First-principles data

| Compound | Symmetry | System | Method | Remark | Result |
|---|---|---|---|---|---|
| PtPd2Ge4 | R-3m | - | PET-MAD-S 1.6 (machine-learned potential) | - | C44 35.51 GPa; Poisson's ratio (Voigt–Reuss–Hill average) 0.368; longitudinal sound velocity v_l (polycrystalline) 4.045 km/s; polycrystalline transverse sound velocity 1.851 km/s; Θ_D (elastic) 239.1 K |
| Ba2ZnO3 | C2/c | - | TM | doubtful: it includes the strain energy of another functional's geometry | formation energy per atom -2.3 eV per atom |
| Ti5Sb | Cmmm | - | r2SCAN | - | N(E) within ~0.2 eV of E_F 1.073 states/eV per atom |
| GaAl5As2Sb4 | P3m1 | neutral As vacancy defect (site 2 of 2), 48-atom cell | PBEsol | doubtful | total spin moment m_s of the cell 0.333 μB; highest spin moment of any atom 0.030 μB |
| Sr2NiPoO6 | C2/m | Se substitutional on O (5-fold site), 1 in 18 | PBEsol0 | doubtful: the cell isn't fully relaxed | calculated largest spacing between adjacent energy levels near the Fermi level 1.446 eV; calculated energy of the lowest unoccupied state relative to the highest occupied state 1.446 eV |
| Co3Ag | P-6m2 | (11-20) facet, 5.2 Å film | r2SCAN | - | net magnetization 1.4 Bohr magnetons per atom |
| AgCu3 | P4/mmm | (110) facet, 5.7 Å film | LDA | - | vacuum work function 4.7 eV |
| FePt8 | - | slab model of the (100) surface, about 8 Å thick ({110} on the underlying cubic axes), with Pd for the outermost Pt | r2SCAN | - | N(E) within ~0.2 eV of E_F 0.923 states/eV per atom; spin polarization near E_F -22.83 %; highest spin moment of any atom 3.515 μB |
| ZrWMoS6 | - | free-standing 2D crystal | GFN1-xTB (tight binding) | - | calculated largest spacing between adjacent energy levels near the Fermi level 0.522 eV; calculated energy of the lowest unoccupied state relative to the highest occupied state 0.394 eV |
| Pt2In3 | P-3m1 | Ni substitutional on In (11-fold site), 1 in 18 | HSE06 | doubtful | energy of substitution 1.6 eV |
| AuSn5Sb4 | I4/mmm | (100) surface, 8.5 Å film | r2SCAN | - | surface energy 0.3 J/m^2 |
| Sc5HfCu4 | P4/mmm | Ta substitutional on Hf, 1 in 4 | PET-OMat-S (machine-learned potential) | - | energy of substitution 0.4 eV |
| O1-nickel(IV) oxide | - | - | HSEsol | - | calculated largest spacing between adjacent energy levels near the Fermi level 2.546 eV; calculated energy of the lowest unoccupied state relative to the highest occupied state 2.546 eV |
| Cd2Zn3HgS3Se3 | Cm | - | PBEsol | - | calculated VBM–CBM gap 0.6 eV |
| InGa2AsSb2 | Imm2 | (100) facet, 8.6 Å film | PBEsol+D3(BJ) | - | electron affinity (EA) 3.9 eV |
| InAl5P2Bi3As | P1 | - | MACE-MPA-0 (machine-learned potential) | - | volume 28 A^3/atom |
| BiSbSeTe2 | R-3m | sheet, 1 layer | rVV10 | doubtful | electron affinity (EA) 4.6 eV |
| CrCo3 | P63/mmc | - | PBEsol | doubtful | N(E) within ~0.2 eV of E_F 0.866 states/eV per atom; spin polarization near E_F -11.75 %; highest spin moment of any atom 0.802 μB |
| Ag3Cu2 | I4/mmm | (110) facet, 5.9 Å film | HSE06 | - | vacuum work function 4.2 eV |
| Rh3Co7 | P-6m2 | - | r2SCAN | - | unit-cell edge length a 2.590 Å; cell length c 20.45 Å |
| Pb4Cd2Se5Te | P-3m1 | neutral Pb-on-Se antisite (site 1 of 3), 36-atom cell, from the pure elements | PBEsol | - | energy of formation 2.3 eV |
| Pb3SnS2Se2 | P4/mmm | - | PBEsol | - | lowest q = 0 optical phonon frequency ν_opt (minus sign if imaginary) -72.41 cm-1 |
| Ca4PtAu | C2/c | (001) surface, 8.2 Å film | WC | - | N(E) within ~0.2 eV of E_F 0.538 states/eV per atom |
| Mg2ZnN2 | C2/m | (100) facet, 13.9 Å film | HISS | - | calculated VBM–CBM gap 2.1 eV |